DFT results

HSE06 gives GeTcO4 (#109) a largest atomic moment of 1.68 μB, a magnetisation of 0.00 T and a lead of parallel spins over the best other order of -100 meV per magnetic atom.

r2SCAN gives Fe2Rh3Si (#166) a shear modulus of 87 GPa and a Young's modulus of 229 GPa.

r²SCAN+rVV10 predicts that Ru2VO7 (#14) has a density of 5.86 g/cm³, an energy above competing phases of 15 meV/atom, a cohesive energy of 5.44 eV/atom and a states at Fermi level of 0.24 per eV per atom.

PBEsol predicts that a (1 0 -2)-oriented YFeCuGe2 surface (#11) has a surface energy of 1.5 J/m².

r2SCAN predicts that Ti12MnC6 (#148) has a density of 4.56 g/cm³, a cohesive energy of 6.20 eV/atom and a states at Fermi level of 0.598 per eV per atom.

r2SCAN predicts that VBN2 (#186) has a volume of 7 Å³ per atom.

r²SCAN+rVV10 predicts that tantalum(IV) oxide (#14) has a shear modulus of 94 GPa and a Young's modulus of 252 GPa.

r2SCAN predicts that MgMn3GeSe2 (#129) has a density of 4.47 g/cm³, an energy above competing phases of 91 meV/atom and a cohesive energy of 3.58 eV/atom.

r²SCAN+U predicts that WMoO6 (#14) has a volume of 13 Å³ per atom.

r²SCAN+U gives ZnCoB2O5 (C2/c) a density of 4.10 g/cm³.

r2SCAN predicts that Sr2Y2Se5 (Pbam) has a volume of 29 Å³ per atom.

r²SCAN+U gives TiTcO4 (#113) a shear modulus of 104 GPa and a Young's modulus of 274 GPa.

r2SCAN gives a (1 0 0)-oriented GdCuCr4S8 surface (#216) a surface energy of 0.5 J/m².

r²SCAN+rVV10 gives MnPo2 (#205) a density of 8.73 g/cm³, an energy above competing phases of 28 meV/atom, a cohesive energy of 2.98 eV/atom and a states at Fermi level of 0.12 per eV per atom.

r²SCAN+U gives Co2VO5 (#58) a volume of 13 Å³ per atom.

r2SCAN predicts that Sr2WO4S (#15) has a density of 4.88 g/cm³ and a cohesive energy of 5.95 eV/atom.

PBEsol gives a (2 1 1)-oriented A15 triniobium aluminide surface a surface energy of 2.2 J/m².

PBEsol gives TaV3Al12 (#136) a bulk modulus of 130 GPa.

r²SCAN+rVV10 predicts that TiAgAu2P5 (#6) has a density of 7.54 g/cm³, an energy above competing phases of 97 meV/atom, a cohesive energy of 4.01 eV/atom and a states at Fermi level of 0.24 per eV per atom.

PBEsol+DMFT at 600 K with J = 0.2 eV and a fixed double counting predicts that Sr2CoRh2 (#164) (j: 0.2, double counting: fixed, bands: pbesol, kelvin: 600) has a magnetic ions' share of the states at the poorer edge of the gap by DMFT, taken as 0 if there is no gap or a wide band sets it of 0.00 %.

r2SCAN gives NbMnAs (#62) a largest atomic moment of 2.94 μB, a magnetisation of 0.00 T, a size of the spin polarisation at Fermi level of 0.00 % and a lead of parallel spins over the best other order of -50 meV per magnetic atom.

r2SCAN predicts that the (101) surface of Be23Si5N22 (Pm) (remark: may be polar) has a surface energy of 2.2 J/m².

r2SCAN predicts that NbRhGe (#62) has a volume of 15 Å³ per atom.

r2SCAN gives Ti4NbAl (P21/m) a volume of 17 Å³ per atom.